[r2SCAN] LiCaZn (C2/m): formation energy = -0.15 eV/atom